DFT results

Formula, System, Functional, Remark, Result
the aqueous oxidation of the Si-Si bond of SiH2(SiH3)-SiH3 (a cluster model of silicon) by H2O2, "1 further explicit water, etchant at 1 mol/L, an alternative to the lowest path found, one-step oxidation", ωB97M-V/SMD//B3LYP-D4, this method missed its lab check, Gibbs energy barrier at 25 °C (largest rise from the reactants or any minimum reached first) 142.4 kJ/mol
the aqueous cleavage of the Si-H bond of SiH(SiH3)2-H (a cluster model of silicon) by HF, "4 further explicit waters, etchant at 1 mol/L, associative path", LC-ωPBE-D3(BJ)/SMD//B3LYP-D4, this method missed its lab check, "Gibbs energy barrier at 25 °C (largest rise from the reactants or any minimum reached first) 89.4 kJ/mol; log10 of the Eyring rate per bond in s⁻¹ (25 °C, 1 mol/L of etchant) -2.9"
Hf–O bond cleavage in Hf(OH)₃-OHf(OH)₃ (a cluster model of HfO₂) by HF in aqueous solution, "2 additional explicit water molecules, 1 M etchant, pathway in which the metal first binds the incoming group", LC-ωPBE-D3(BJ)/SMD//B3LYP-D4, "this method missed its lab check; the metal has fewer neighbors than in many solids, so may react far more easily than its film; the metal may hold too few waters; ωB97M-V's barriers on metals are below measured ones; forms with a further bridge, which can be much lower, were left out", "Gibbs energy barrier at 25 °C (largest rise from the reactants or any minimum reached first) 51.4 kJ/mol; log10 of the Eyring rate per bond in s⁻¹ (25 °C, 1 mol/L of etchant) 3.8"
the aqueous cleavage of the Si-O bond of Si(OH)3-OGe(OH)3 (a cluster model of SiGe's oxide) by HF with H3PO4, "3 further explicit waters, etchant at 1 mol/L, its parts already together, an alternative to the lowest path found, associative path", ωB97M-V/C-PCM//B3LYP-D4, this method missed its lab check, Gibbs energy barrier at 25 °C (largest rise from the reactants or any minimum reached first) 82.4 kJ/mol
Si–Si bond cleavage in Si(SiH₃)₃-SiH₃ (a cluster model of silicon) via acid hydrolysis with aqueous H₃O⁺, "3 added explicit waters, c(etchant) = 1 mol/L, direct no-adduct path instead of the lowest path located", ωB97M-V/C-PCM//B3LYP-D4, "this method missed its lab check; probably too high, as the hydronium must stay beside the bond", Gibbs energy barrier at 25 °C (largest rise from the reactants or any minimum reached first) 233.5 kJ/mol
"aqueous cleavage of the Si-Ge bond of SiH-Ge at a corner of a ten-atom cage cut from silicon and capped with H, as on a (111) face, with Si elsewhere (a cluster model of SiGe) by water", "in pure water, 3 extra waters treated explicitly, direct reaction without adduct formation, not the most favorable pathway found", PBE0-D3(BJ)/SMD//B3LYP-D4, "this method missed its lab check; rough, as a constrained structure stands in for a saddle; ωB97M-V's barriers for Ge and SiGe are far above those from measured etch rates", Gibbs energy barrier at 25 °C (largest rise from the reactants or any minimum reached first) 134.9 kJ/mol
aqueous-phase reaction of H₂O₂ with the gallium silicate model cluster Ga(OH)₂(H₂O)–OSi(OH)₃ that breaks the Ga–O bond but preserves the O–O bond, "3 additional explicit water molecules, 1 M etchant, pathway in which the metal first binds the incoming group", ωB97M-V/SMD//B3LYP-D4, "this method missed its lab check; the metal has fewer neighbors than in many solids, so may react far more easily than its film; the metal may hold too few waters; ωB97M-V's barriers on metals are below measured ones; forms with a further bridge, which can be much lower, were left out", "Gibbs energy barrier at 25 °C (largest rise from the reactants or any minimum reached first) 45.8 kJ/mol; log10 of the Eyring rate per bond in s⁻¹ (25 °C, 1 mol/L of etchant) 4.8"
Si–O bond cleavage in Si(OH)₃-OSi(OH)₃ (a cluster model of SiO₂) by HF in aqueous solution, "plus 4 explicit H2O, etchant conc. 1 M, proceeding associatively on a path other than the lowest found", PBE0-D3(BJ)/SMD//B3LYP-D4, this method missed its lab check, Gibbs energy barrier at 25 °C (largest rise from the reactants or any minimum reached first) 60.7 kJ/mol
the aqueous cleavage of the Si-N bond of Si(NH2)3-NH2 (a cluster model of silicon nitride) by acid hydrolysis with H3O⁺, "2 further explicit waters, etchant at 1 mol/L, associative path", ωB97M-V/SMD//B3LYP-D4, this method missed its lab check; ωB97M-V's Si-N barriers are far below those from measured etch rates, "Gibbs energy barrier at 25 °C (largest rise from the reactants or any minimum reached first) 34.6 kJ/mol; log10 of the Eyring rate per bond in s⁻¹ (25 °C, 1 mol/L of etchant) 6.7"
F⁻-induced scission of the Sn–O bond of Sn(OH)₃-OSi(OH)₃ (a model cluster for Sn silicate) in water, "3 additional explicit water molecules, 1 M etchant, pathway in which the metal first binds the incoming group", ωB97M-V/SMD//B3LYP-D4, "this method missed its lab check; the metal has fewer neighbors than in many solids, so may react far more easily than its film; the metal may hold too few waters; ωB97M-V's barriers on metals are below measured ones; forms with a further bridge, which can be much lower, were left out", "Gibbs energy barrier at 25 °C (largest rise from the reactants or any minimum reached first) 42.9 kJ/mol; log10 of the Eyring rate per bond in s⁻¹ (25 °C, 1 mol/L of etchant) 5.3"
reaction of the HF₂⁻ anion with Si(OH)₂F–OSiH₃ (model compound for SiO₂) that cleaves the Si–O linkage in water, "2 extra explicit H2O, [etchant] = 1 M, associative pathway", ωB97M-V/C-PCM//B3LYP-D4, "this method missed its lab check; rough, as its top isn't a saddle", "Gibbs energy barrier at 25 °C (largest rise from the reactants or any minimum reached first) 29.3 kJ/mol; log10 of the Eyring rate per bond in s⁻¹ (25 °C, 1 mol/L of etchant) 7.7"
the aqueous cleavage of the Si-N bond of Si(NH2)F2-NHSiH3 (a cluster model of silicon nitride) by two HF, "3 further explicit waters, etchant at 1 mol/L, its parts already together, associative path", LC-ωPBE-D3(BJ)/SMD//B3LYP-D4, "this method missed its lab check; probably overstates the barrier, as another protonated group would leave first; rough, as its top isn't a saddle; ωB97M-V's Si-N barriers are far below those from measured etch rates", "Gibbs energy barrier at 25 °C (largest rise from the reactants or any minimum reached first) 54.2 kJ/mol; log10 of the Eyring rate per bond in s⁻¹ (25 °C, 1 mol/L of preassociated etchant) 3.3"
aqueous-phase Si–O bond scission in the SiO₂ model cluster Si(OSiH₃)₃-OH by H2O with the assistance of ethylenediamine (EDA), "1 M etchant plus 3 more explicit water molecules, associative channel, second alternative to the lowest channel identified", ωB97M-V/C-PCM//B3LYP-D4, this method missed its lab check, Gibbs energy barrier at 25 °C (largest rise from the reactants or any minimum reached first) 55.1 kJ/mol
Ge–N bond breaking by HF₂⁻(aq) in the GeF₃-NH₂ cluster model of an oxidized Ge nitride surface, "3 extra explicit H2O, [etchant] = 1 M, associative pathway", ωB97M-V/SMD//B3LYP-D4, "this method missed its lab check; another path, with a much lower barrier, may be taken instead", "Gibbs energy barrier at 25 °C (largest rise from the reactants or any minimum reached first) 68.8 kJ/mol; log10 of the Eyring rate per bond in s⁻¹ (25 °C, 1 mol/L of etchant) 0.7"
Si-O bond-breaking step in wet etching of Al silicate by aqueous HF₂⁻ (cluster model SiF₃-OAl(OH)₂(H₂O)), "plus 3 explicit H2O, etchant conc. 1 M, proceeding associatively on a path other than the lowest found", ωB97M-V/SMD//B3LYP-D4, "this method missed its lab check; the metal has fewer neighbors than in many solids, so may react far more easily than its film; the metal may hold too few waters; forms with a further bridge, which can be much lower, were left out", Gibbs energy barrier at 25 °C (largest rise from the reactants or any minimum reached first) 56.6 kJ/mol
the aqueous cleavage of the Ge-Si bond of Ge(SiH3)(OH)2-SiH3 (a cluster model of SiGe) by water, "2 further explicit waters, in pure water, a second alternative to the lowest path found, direct path with no adduct", r2SCAN-D4/SMD//B3LYP-D4, this method missed its lab check; ωB97M-V's barriers for Ge and SiGe are far above those from measured etch rates, Gibbs energy barrier at 25 °C (largest rise from the reactants or any minimum reached first) 153.2 kJ/mol
Hf-N bond-breaking reaction in wet etching of an oxidized hafnium nitride surface (modeled as the cluster HfF₃-NHHf(OH)₃) by aqueous H₃PO₄, "3 additional explicit water molecules, 1 M etchant, pathway in which the metal first binds the incoming group", PBE0-D3(BJ)/SMD//B3LYP-D4, "this method missed its lab check; the metal has fewer neighbors than in many solids, so may react far more easily than its film; the metal may hold too few waters; ωB97M-V's barriers on metals are below measured ones; forms with a further bridge, which can be much lower, were left out", "Gibbs energy barrier at 25 °C (largest rise from the reactants or any minimum reached first) 63.9 kJ/mol; log10 of the Eyring rate per bond in s⁻¹ (25 °C, 1 mol/L of etchant) 1.6"
aqueous-phase reaction of H₂O₂ with the tin silicate model cluster SnF₃–OSi(OH)₃ that breaks the Sn–O bond but preserves the O–O bond, "3 additional explicit water molecules, 1 M etchant, pathway in which the metal first binds the incoming group", ωB97M-V/SMD//B3LYP-D4, "this method missed its lab check; the metal has fewer neighbors than in many solids, so may react far more easily than its film; the metal may hold too few waters; ωB97M-V's barriers on metals are below measured ones; forms with a further bridge, which can be much lower, were left out", "Gibbs energy barrier at 25 °C (largest rise from the reactants or any minimum reached first) 60.8 kJ/mol; log10 of the Eyring rate per bond in s⁻¹ (25 °C, 1 mol/L of etchant) 2.1"
reaction of the F⁻ anion with SiF₃–NHBH₂ (model compound for SiBN) that cleaves the Si–N linkage in water, "3 extra explicit H2O, [etchant] = 1 M, associative pathway", r2SCAN-D4/SMD//B3LYP-D4, this method missed its lab check; ωB97M-V's Si-N barriers are far below those from measured etch rates, "Gibbs energy barrier at 25 °C (largest rise from the reactants or any minimum reached first) 61.9 kJ/mol; log10 of the Eyring rate per bond in s⁻¹ (25 °C, 1 mol/L of etchant) 1.9"
"the aqueous cleavage of the Si-H bond of Si(OH)-H on an edge of a ten-atom cage cut from silicon and capped with H, as on a (100) face (a cluster model of silicon) by HF with H3O⁺", "3 further explicit waters, etchant at 1 mol/L, its parts already together, associative path", ωB97M-V/C-PCM//B3LYP-D4, this method missed its lab check, "Gibbs energy barrier at 25 °C (largest rise from the reactants or any minimum reached first) 87.6 kJ/mol; log10 of the Eyring rate per bond in s⁻¹ (25 °C, 1 mol/L of preassociated etchant) -2.6"
cleavage of the Si–N bond in the silicon nitride model cluster Si(NHSiH₃)F₂-NHSiH₃ by aqueous OH⁻ in the presence of N(CH₃)₄⁺, "3 more waters included explicitly, 1 mol dm⁻³ etchant with its components already associated, proceeds associatively", r2SCAN-D4/SMD//B3LYP-D4, this method missed its lab check; ωB97M-V's Si-N barriers are far below those from measured etch rates, "Gibbs energy barrier at 25 °C (largest rise from the reactants or any minimum reached first) 41.4 kJ/mol; log10 of the Eyring rate per bond in s⁻¹ (25 °C, 1 mol/L of preassociated etchant) 5.5"
the aqueous cleavage of the Si-N bond of Si(NH2)3-N(SiH3)2 (a cluster model of silicon nitride) by water (helped by acetic acid), "3 further explicit waters, etchant at 1 mol/L, associative path", ωB97M-V/C-PCM//B3LYP-D4, "this method missed its lab check; probably overstates the barrier, as another protonated group would leave first; ωB97M-V's Si-N barriers are far below those from measured etch rates", "Gibbs energy barrier at 25 °C (largest rise from the reactants or any minimum reached first, even off the path) 59.2 kJ/mol; log10 of the Eyring rate per bond in s⁻¹ (25 °C, 1 mol/L of etchant) 2.4"
aqueous acid attack by H₃O⁺ on cluster-modeled CdSe (Cd(OH)(H₂O)₂-SeH) with hydrolytic Cd-Se bond rupture, "3 additional explicit water molecules, 1 M etchant, hydrolysis", r2SCAN-D4/SMD//B3LYP-D4, "this method missed its lab check; a structure keeps a stray imaginary mode; the metal has fewer neighbors than in many solids, so may react far more easily than its film; the metal may hold too few waters; ωB97M-V's barriers on metals are below measured ones", "Gibbs energy barrier at 25 °C (largest rise from the reactants or any minimum reached first) 48.7 kJ/mol; log10 of the Eyring rate per bond in s⁻¹ (25 °C, 1 mol/L of etchant) 4.3"
Si-O bond-breaking step in wet etching of Ti silicate by aqueous OH⁻ (cluster model SiF₃-OTi(OH)₃), "plus 3 explicit H2O, etchant conc. 1 M, proceeding associatively on a path other than the lowest found", LC-ωPBE-D3(BJ)/SMD//B3LYP-D4, "this method missed its lab check; the metal has fewer neighbors than in many solids, so may react far more easily than its film; the metal may hold too few waters; forms with a further bridge, which can be much lower, were left out", Gibbs energy barrier at 25 °C (largest rise from the reactants or any minimum reached first) 49.0 kJ/mol